Compound & Space group & Functional & Remark & Share of the crystal's semilocal gap that the face keeps [%] \\
\hline
Mg2GeO4 & Pnma & derived from a search for surface states (r2SCAN) & - & 96 \\
Ga2SiS & I-42d & derived from a search for surface states (r2SCAN+rVV10) & may differ on a face or cut of like energy & 71 \\
Y3GaO6 & Cmc21 & derived from a search for surface states (r2SCAN) & - & 91 \\
CuTaO3 & R-3c & derived from a search for surface states (r2SCAN) & - & 100 \\
BeCdSi2P4 & I-4 & derived from a search for surface states (r2SCAN+rVV10) & may differ on a face or cut of like energy & 80 \\
β-HfMo2O8 & C2/c & derived from a search for surface states (r2SCAN) & may differ on a face or cut of like energy & 78 \\
alpha-BaCu2Se2 & - & derived from a search for surface states (r2SCAN+rVV10) & may differ on a face or cut of like energy & 100 \\
YAlO3 & Pnma & derived from a search for surface states (r2SCAN) & may differ on a face or cut of like energy & 66 \\
BaSn(AsO4)2 & C2/m & derived from a search for surface states (r2SCAN) & may differ on a face or cut of like energy & 84 \\
MgGa2SiN4 & Pmn2_1 & derived from a search for surface states (r2SCAN) & may differ on a face or cut of like energy & 80 \\
alpha-SrAl2O4 & - & derived from a search for surface states (r2SCAN) & may differ on a face or cut of like energy & 76 \\
ZnBe2Te3 & Imm2 & derived from a search for surface states (r2SCAN) & may differ on a face or cut of like energy & 88 \\